crystal  space group  theory  result
CuPt-ordered GaAs0.5P0.5  -  DFT-r2SCAN  mean on site force constant (Ga) 162 N/m; mean on site force constant (As) 196 N/m; mean on site force constant (P) 189 N/m
Ag2In2Te3S  C2  r2SCAN+rVV10  mean on site force constant (Ag) 49 N/m; mean on site force constant (In) 122 N/m; mean on site force constant (Te) 110 N/m; mean on site force constant (S) 120 N/m
CsCl-type TlNd  -  DFT-r2SCAN  mean on site force constant (Nd) 72 N/m; mean on site force constant (Tl) 53 N/m
ordered CdSe0.5S0.5  P3m1  r2SCAN+rVV10  mean on site force constant (Cd) 93 N/m; mean on site force constant (Se) 125 N/m; mean on site force constant (S) 119 N/m
YCu2F6  C2/m  DFT-r2SCAN  mean on site force constant (Y) 202 N/m; mean on site force constant (Cu) 136 N/m; mean on site force constant (F) 90 N/m
BaTbAgTe3 (barium terbium silver telluride)  Cmcm  r2SCAN+rVV10  mean on site force constant (Ag) 55 N/m; mean on site force constant (Ba) 51 N/m; mean on site force constant (Tb) 86 N/m; mean on site force constant (Te) 84 N/m
Gd2SCl4  C2/c  DFT-r2SCAN  mean on site force constant (Gd) 125 N/m; mean on site force constant (S) 123 N/m; mean on site force constant (Cl) 65 N/m
Pb2CdI6 (lead cadmium iodide)  P-31m  r2SCAN+rVV10  mean on site force constant (Pb) 56 N/m; mean on site force constant (Cd) 44 N/m; mean on site force constant (I) 44 N/m
EuSnF7 (europium tin fluoride)  P2_1  DFT-r2SCAN  mean on site force constant (Eu) 246 N/m; mean on site force constant (Sn) 568 N/m; mean on site force constant (F) 126 N/m
SrAl2Se4 (strontium aluminum selenide)  Cccm  r2SCAN+rVV10  mean on site force constant (Sr) 55 N/m; mean on site force constant (Al) 178 N/m; mean on site force constant (Se) 125 N/m
C14 Be2Mo  -  DFT-r2SCAN  mean on site force constant (Mo) 278 N/m; mean on site force constant (Be) 145 N/m
Zr-Sn compound Zr5Sn3  P6_3/mcm  DFT-r2SCAN  mean on site force constant (Zr) 142 N/m; mean on site force constant (Sn) 158 N/m
C15 Cr2Ti  -  DFT-r2SCAN  mean on site force constant (Ti) 171 N/m; mean on site force constant (Cr) 207 N/m
MnSnP2O8  P2_1/m  r2SCAN+U  mean on site force constant (Mn) 153 N/m; mean on site force constant (Sn) 416 N/m; mean on site force constant (P) 999 N/m; mean on site force constant (O) 347 N/m
Cu2OCl2  Fddd  DFT-r2SCAN  mean on site force constant (Cu) 176 N/m; mean on site force constant (O) 206 N/m; mean on site force constant (Cl) 86 N/m
Ti2Sn3O10 (titanium tin oxide)  Cmm2  DFT-r2SCAN  mean on site force constant (Ti) 285 N/m; mean on site force constant (Sn) 414 N/m; mean on site force constant (O) 224 N/m